DFT results

complexation equilibrium [WOCl(OH)2(H2O)2] + H⁺ + Cl⁻ ⇌ [WOCl2(OH)(H2O)2] + H2O in aqueous medium by r2SCAN-D4/SMD//B3LYP-D4 with 12 explicit outer waters (remark: not checked against measurements, and ωB97M-V/SMD's mean absolute error on binding constants is 1.8 log units) -> log_10 K (25 °C) 0.3
bare, unpassivated (001) surface of the C54 polymorph of TiSi2, F atom (bonded to C; F-C 1.35 Å; one of 2 alike) of intact adsorbed hexafluorobutadiene, at a coverage of 0.64/nm² by RPBE ΔSCF on r2SCAN+rVV10 geometries (remark: not checked against measurements; the thin slab distorts; the surface is metastable, as it has a lower form; at best metastable, as a reacted form is lower) -> chemical shift ΔE_b of the F 1s photoelectron line against C4F6 vapour (F on C, 1.31 Å from its non-hydrogen neighbour) once the substrate's work function before adsorption is added -3.80 eV
heavily doped InAs (F-43m) with 3.7% substitution of In by Cd ([Cd] = 6.6×10²⁰ cm⁻³), ordered doping with neutral centers, lattice parameters constrained to undoped r2SCAN+rVV10 values, excluding spin-orbit coupling by LAK on r2SCAN geometries (remark: not checked against measurements) -> calculated band gap of the pristine host 0.587 eV
gas-phase reaction PH2(NEt2) → PH2(NHEt) + C2H4 by PBE0-D3(BJ) (remark: not checked against measurements) -> one-step enthalpy of the transition state relative to the reactants at 298 K 277.9 kJ mol⁻¹, one-step entropy change on activation at 298 K and 1 bar -2 J/(mol K)